{"formula": "Ca3MgZn8", "sg": "R3m, no. 160", "xc": "DFT (r2SCAN)", "mean interband ε2 from 800 to 2500 nm": 49}
{"formula": "K2Ba2O3", "sg": "C2/m", "xc": "r2SCAN+rVV10", "nearest neighbours (Ba–O) [Å]": 2.52, "nearest neighbours (K–O) [Å]": 2.69}